First-principles data

Q: What does DFT-r2SCAN give for huntite-type Al₃B₄O₁₂Tb?
A: The occupation n_5d per Tb atom is 1.1, the normalized first moment of the occupied Tb 5d projected density of states about the VBM is -3.14 eV, the occupation n_3p per Al atom is 0.7, the normalized first moment of the occupied Al 3p projected density of states about the VBM is -4.48 eV, the occupation n_2p per B atom is 1.0 and the normalized first moment of the occupied B 2p projected density of states about the VBM is -4.72 eV.

Task: estimate the DFT-r2SCAN result for Ag3Au in Pmmn.
Answer: perceptual lightness L* 95, CIELAB red-green coordinate a* -6, b* value 16 and C* (CIELAB color) 17

Task: estimate the DFT-r2SCAN result for CuNbS₃ in Pnma.
Answer: bulk modulus B 46 GPa

Q: What does DFT-r2SCAN give for NiPt₃ in Pmm2?
A: The volume per atom is 14.5 Å^3/atom.

Q: What does DFT-r2SCAN give for CrRu₄Ti₅ in P4/mmm?
A: The volume per atom is 14.4 Å^3/atom.

Task: estimate the DFT-r2SCAN result for AlNpO₃ in R3̄c.
Answer: minimum aluminum–oxygen bond distance d_min 1.88 angstrom and minimum neptunium–oxygen bond distance d_min 2.51 angstrom

Task: estimate the DFT-r2SCAN result for P₂SY₃ in P3̄m1.
Answer: minimum yttrium–phosphorus bond distance d_min 2.76 angstrom and minimum yttrium–sulfur bond distance d_min 2.86 angstrom

Q: What does DFT-r2SCAN give for NiCu5In2 in P4/mmm?
A: The D(E_F) is 0.36 per eV per atom.

Task: estimate the DFT-r2SCAN result for Mg₃Ru in Pmmn.
Answer: average QTAIM charge of Mg 1.45 e and average QTAIM charge of Ru -4.36 e

Task: estimate the r2SCAN+rVV10 result for P₃SbTe₄Y₈ in R3̄m.
Answer: real part ε_1 of the complex permittivity for 633 nm light 6.6 and dielectric loss factor ε″ at 633 nm wavelength 5.4

Q: What does DFT-HSE06 give for Fe₄Ni₃Si in Immm?
A: The computed band gap E_g is 0.00 eV.

Task: estimate the DFT-r2SCAN result for LaGdS2 in R-3m.
Answer: net magnetic moment μ 0.00 μB/atom